{"formula": "nitrogen dangling bond with two Al neighbours and one Ga neighbour plus an added F atom, near the interface of SiO₂ grown on the polar faces of Al₀.₂₅Ga₀.₇₅N", "case": "at a depth of 1.0 Å in Al₀.₂₅Ga₀.₇₅N, measured from interface 2 between its N face (000-1) and SiO₂", "xc": "HSE06 hybrid DFT", "remark": "one site in one model; the site was built around H, so may be tight; a lower structure may be missing; not checked against measurements", "F passivation (binding) energy vs. interstitial F at 4.8 Å depth in Al₀.₂₅Ga₀.₇₅N, EF − E_VBM = 0 in Al₀.₂₅Ga₀.₇₅N, positive if bound [eV]": 2.92, "binding energy (bound if positive) versus interstitial F at a depth of 4.8 Å in Al₀.₂₅Ga₀.₇₅N, Fermi energy at mid-gap of Al₀.₂₅Ga₀.₇₅N [eV]": 0.99}